transition-state theory on optB88-vdW//r2SCAN+rVV10 predicts that the reaction O-H* + Hf(OtBu)4 → O-Hf(OtBu)3* + tBuOH (Hf(OtBu)4 = tetrakis(tert-butoxo)hafnium) at a full inhibitor layer of (dimethylamino)trimethylsilane (bound by SiMe3(NMe2) + H* → SiC3H9* + C2H7N; 2.8 per nm²) on non-crystalline SiO2 with 4.1 surface OH groups per square nanometer (1.45 nm² periodic slab, gas held at 10 Pa) (remark: not checked against measurements; from a constrained structure, not a true saddle; one patch of a glass that a learned potential made; the slab has a lower form; with estimated vibrations) has an Arrhenius activation energy Ea with the adsorbed state as initial state, T = 250 °C of 2.23 eV, a log k (base 10, k in s⁻¹) for the surface reaction from the adsorbed state at 250 °C of -12.8 and a log10 of the reaction probability at 250 °C of -23.1.